First-principles data

Compound	Symmetry	Theory	Remark	Heat of formation [eV atom⁻¹]	measured
tetragonal Cu3Ir	I4/mmm, No. 139	TM	-	0.2	-
cubic Ti7GaN2	Fm-3m, No. 225	r2SCAN+SOC	doubtful: it includes the strain energy of another functional's geometry	-1.0	-
cubic ZrIrBi	F-43m, No. 216	DFT-PBEsol	-	-0.7	-
NaBiS2	R3m	hybrid DFT (HSE06)	-	-0.7	-
trigonal Na2La2SSe3	P3m1, No. 156	SevenNet-0+D3(BJ) (machine-learned potential)	-	-1.8	-
trigonal Cd2Sn2SSe3	P3m1, No. 156	SevenNet-0 (machine-learned potential)	-	-0.5	-
tetragonal Y3Zn2In	P4/mmm, No. 123	GAM	-	-0.3	-
tetragonal Rh3Mg2In	P4/mmm, No. 123	DFT (LDA)	doubtful: it includes the strain energy of another functional's geometry	-0.5	-
orthorhombic MoW2Rh5	Amm2, No. 38	DFT (LDA)	doubtful: it includes the strain energy of another functional's geometry	-0.2	-
TaZrMo2P4	Amm2	hybrid DFT (HSE06)	-	-1.0	-
rhombohedral Ga3Al2P4Sb	R3m, No. 160	PBEsol+D3(BJ)	doubtful: it includes the strain energy of another functional's geometry	-0.3	-
orthorhombic PtCuAl	Imm2, No. 44	optB86b-vdW	-	-0.6	-
wurtzite aluminum arsenide	P6_3mc, No. 186	r2SCAN+D3(BJ)	doubtful: it includes the strain energy of another functional's geometry	-0.6	AlAs (zincblende, F-43m): formation enthalpy = -116.3 kJ/mol (300 K)
orthorhombic W3TiC4	Pmm2, No. 25	PET-OMat-S (machine-learned potential)	-	-0.2	-
orthorhombic RbMgCuSe2	Cmme, No. 67	DFT (r2SCAN)	-	-1.1	-
HgAs2	Fmmm	DFT (r2SCAN)	-	0.3	-
Ca3MoO6	C2/m	hybrid DFT (HSE06)	-	-2.7	-
trigonal Ga5AlN2As4	P3m1, No. 156	DFT (LDA)	doubtful: it includes the strain energy of another functional's geometry	-0.2	-
trigonal Cd3ZnS2Te2	P3m1, No. 156	LAK	doubtful: it includes the strain energy of another functional's geometry	-0.7	-
CsIF6	R-3m	DFT (r2SCAN)	-	-2.1	-
Ti3In	I4/mmm	RPA@r2SCAN	-	-0.2	-
Pb2BiInS5	Cmc21	r2SCAN+rVV10	-	-0.7	-
Nb8Ag	I4/mmm	PET-OMat-S (machine-learned potential)	-	0.1	-
tetragonal MoRh	P4/mmm, No. 123	PET-OMAD-S (machine-learned potential)	-	-0.2	-
rhombohedral Zr2GaN	R3m, No. 160	vdW-DF3-opt2	-	-1.3	-
monoclinic Zn2Cd2SeS2Te	Cm, No. 8	DFT-PBEsol	-	-0.6	-
orthorhombic La2RhC	Immm, No. 71	hybrid DFT (HSE06)	doubtful: it includes the strain energy of another functional's geometry	-0.4	-
tetragonal rutile tin dioxide	-	DFT-PBEsol	-	-1.7	formation enthalpy = -138.8 kcal/mol (rutile)
orthorhombic Mg4Sc4ZnCu	Cmmm, No. 65	SevenNet-l3i5 (machine-learned potential)	doubtful: it relaxed to a cell whose proportions differ from the given one's by over 8%	-0.1	-
CdSiCl6	R-3	DFT-PBEsol	-	-1.0	-
tetragonal Mg2ScAl	P4/mmm, No. 123	RPA@r2SCAN	-	-0.2	-
Cu2YGaS4	I-4	MACE-MPA-0 (machine-learned potential)	-	-0.9	-